{"formula": "triclinic Fe2Rh4Pt3", "sg": "P-1, No. 2", "xc": "r²SCAN", "average atomic basin volume of iron from Bader analysis [Å³]": 9.9, "average atomic basin volume of rhodium from Bader analysis [Å³]": 14.3, "average atomic basin volume of platinum from Bader analysis [Å³]": 16.5}
{"formula": "Sr2ZnHfSe5", "sg": "Cmc21", "xc": "r2SCAN+rVV10", "average atomic basin volume of strontium from Bader analysis [Å³]": 19.0, "average atomic basin volume of zinc from Bader analysis [Å³]": 14.1, "average atomic basin volume of hafnium from Bader analysis [Å³]": 13.5, "average atomic basin volume of selenium from Bader analysis [Å³]": 32.5}
{"formula": "monoclinic BiAm3O3", "sg": "C2/m, No. 12", "xc": "r²SCAN", "average atomic basin volume of bismuth from Bader analysis [Å³]": 39.6, "average atomic basin volume of americium from Bader analysis [Å³]": 20.9, "average atomic basin volume of oxygen from Bader analysis [Å³]": 14.2}
{"formula": "VRhIrGa", "sg": "I-4m2", "xc": "r²SCAN", "average atomic basin volume of vanadium from Bader analysis [Å³]": 9.1, "average atomic basin volume of rhodium from Bader analysis [Å³]": 15.9, "average atomic basin volume of iridium from Bader analysis [Å³]": 18.8, "average atomic basin volume of gallium from Bader analysis [Å³]": 11.0}
{"formula": "TlBaLaBr6", "sg": "P-31c", "xc": "r2SCAN+rVV10", "average atomic basin volume of thallium from Bader analysis [Å³]": 33.9, "average atomic basin volume of barium from Bader analysis [Å³]": 28.9, "average atomic basin volume of lanthanum from Bader analysis [Å³]": 21.8, "average atomic basin volume of bromine from Bader analysis [Å³]": 44.6}
{"formula": "orthorhombic V3Cr2B6", "sg": "Cmmm, No. 65", "xc": "r²SCAN", "average atomic basin volume of vanadium from Bader analysis [Å³]": 8.2, "average atomic basin volume of chromium from Bader analysis [Å³]": 9.2, "average atomic basin volume of boron from Bader analysis [Å³]": 8.1}
{"formula": "monoclinic KTlPdBr6", "sg": "C2, No. 5", "xc": "r2SCAN+rVV10", "average atomic basin volume of potassium from Bader analysis [Å³]": 22.0, "average atomic basin volume of thallium from Bader analysis [Å³]": 20.5, "average atomic basin volume of palladium from Bader analysis [Å³]": 18.8, "average atomic basin volume of bromine from Bader analysis [Å³]": 37.8}
{"formula": "Sc5Au2Ga2", "sg": "Cmce", "xc": "r²SCAN", "average atomic basin volume of scandium from Bader analysis [Å³]": 12.1, "average atomic basin volume of gold from Bader analysis [Å³]": 33.8, "average atomic basin volume of gallium from Bader analysis [Å³]": 28.2}
{"formula": "triclinic Ni3Pd2Pt", "sg": "P-1, No. 2", "xc": "r²SCAN", "average atomic basin volume of nickel from Bader analysis [Å³]": 10.7, "average atomic basin volume of palladium from Bader analysis [Å³]": 14.8, "average atomic basin volume of platinum from Bader analysis [Å³]": 16.7}
{"formula": "MnCuZn2", "sg": "Fm-3m", "xc": "r²SCAN", "average atomic basin volume of manganese from Bader analysis [Å³]": 12.3, "average atomic basin volume of copper from Bader analysis [Å³]": 13.5, "average atomic basin volume of zinc from Bader analysis [Å³]": 13.6}
{"formula": "monoclinic MnZrSe4", "sg": "C2/m, No. 12", "xc": "r2SCAN+rVV10", "average atomic basin volume of manganese from Bader analysis [Å³]": 10.6, "average atomic basin volume of zirconium from Bader analysis [Å³]": 13.1, "average atomic basin volume of selenium from Bader analysis [Å³]": 29.3}
{"formula": "monoclinic Sr2TiVO6", "sg": "C2/m, No. 12", "xc": "r2SCAN+U", "average atomic basin volume of strontium from Bader analysis [Å³]": 15.3, "average atomic basin volume of titanium from Bader analysis [Å³]": 6.6, "average atomic basin volume of vanadium from Bader analysis [Å³]": 6.6, "average atomic basin volume of oxygen from Bader analysis [Å³]": 12.2}
{"formula": "Ca4RhZn", "sg": "C2/c", "xc": "r²SCAN", "average atomic basin volume of calcium from Bader analysis [Å³]": 19.2, "average atomic basin volume of rhodium from Bader analysis [Å³]": 41.5, "average atomic basin volume of zinc from Bader analysis [Å³]": 56.5}
{"formula": "orthorhombic CaZnO2", "sg": "Pnma, No. 62", "xc": "r²SCAN", "average atomic basin volume of calcium from Bader analysis [Å³]": 11.2, "average atomic basin volume of zinc from Bader analysis [Å³]": 10.0, "average atomic basin volume of oxygen from Bader analysis [Å³]": 13.2}
{"formula": "CrZrSbO6", "sg": "P42nm", "xc": "r2SCAN+U", "average atomic basin volume of chromium from Bader analysis [Å³]": 8.0, "average atomic basin volume of zirconium from Bader analysis [Å³]": 10.0, "average atomic basin volume of antimony from Bader analysis [Å³]": 8.9, "average atomic basin volume of oxygen from Bader analysis [Å³]": 12.8}
{"formula": "Cs3YSc2Te6", "sg": "C2/m", "xc": "r2SCAN+rVV10", "average atomic basin volume of cesium from Bader analysis [Å³]": 38.8, "average atomic basin volume of yttrium from Bader analysis [Å³]": 16.6, "average atomic basin volume of scandium from Bader analysis [Å³]": 12.2, "average atomic basin volume of tellurium from Bader analysis [Å³]": 47.0}
{"formula": "monoclinic Ba2ZnSi2O7", "sg": "C2/c, No. 15", "xc": "r²SCAN", "average atomic basin volume of barium from Bader analysis [Å³]": 24.8, "average atomic basin volume of zinc from Bader analysis [Å³]": 10.5, "average atomic basin volume of silicon from Bader analysis [Å³]": 2.9, "average atomic basin volume of oxygen from Bader analysis [Å³]": 16.1}
{"formula": "tetragonal Ca2Pt4CuSb3", "sg": "P-4m2, No. 115", "xc": "r²SCAN", "average atomic basin volume of calcium from Bader analysis [Å³]": 14.5, "average atomic basin volume of platinum from Bader analysis [Å³]": 25.5, "average atomic basin volume of copper from Bader analysis [Å³]": 14.8, "average atomic basin volume of antimony from Bader analysis [Å³]": 22.2}
{"formula": "LaCoSeO6", "sg": "P312", "xc": "r2SCAN+U", "average atomic basin volume of lanthanum from Bader analysis [Å³]": 18.9, "average atomic basin volume of cobalt from Bader analysis [Å³]": 7.2, "average atomic basin volume of selenium from Bader analysis [Å³]": 6.3, "average atomic basin volume of oxygen from Bader analysis [Å³]": 12.7}
{"formula": "Cu3Au2", "sg": "Immm", "xc": "r²SCAN", "average atomic basin volume of copper from Bader analysis [Å³]": 11.4, "average atomic basin volume of gold from Bader analysis [Å³]": 18.0}
{"formula": "tetragonal CoRh2", "sg": "P4/nmm, No. 129", "xc": "r²SCAN", "average atomic basin volume of cobalt from Bader analysis [Å³]": 10.6, "average atomic basin volume of rhodium from Bader analysis [Å³]": 14.1}
{"formula": "orthorhombic Zr3PdPt2In2Ga", "sg": "Amm2, No. 38", "xc": "r²SCAN", "average atomic basin volume of zirconium from Bader analysis [Å³]": 14.3, "average atomic basin volume of palladium from Bader analysis [Å³]": 20.4, "average atomic basin volume of platinum from Bader analysis [Å³]": 25.6, "average atomic basin volume of indium from Bader analysis [Å³]": 19.7, "average atomic basin volume of gallium from Bader analysis [Å³]": 15.6}
{"formula": "C15 CaPt2", "xc": "r²SCAN", "average atomic basin volume of calcium from Bader analysis [Å³]": 12.8, "average atomic basin volume of platinum from Bader analysis [Å³]": 21.6}
{"formula": "triclinic RbHg2Br4", "sg": "P1, No. 1", "xc": "r2SCAN+rVV10", "average atomic basin volume of rubidium from Bader analysis [Å³]": 29.3, "average atomic basin volume of mercury from Bader analysis [Å³]": 26.2, "average atomic basin volume of bromine from Bader analysis [Å³]": 38.3}